Calculated properties

Compound; Case; Functional; Remark; Energy of the most strongly bound state found (relative to the separated reactants) [eV]; Reaction energy (from the most strongly bound state found to the separated products) [eV]
ZrO2(-111) (monoclinic, fluorinated surface, 18.0 F/nm²); ligand transfer F* + In(CH3)3 → CH3* + InF(CH3)2, which hands CH3 to a top Zr atom (originally bonded to 5 F and 3 O), 1.33 nm² cell; RPBE//r²SCAN+rVV10; "not checked against measurements; the starting site has a lower form; the surface is metastable, as it has a lower form"; 0.10; 0.99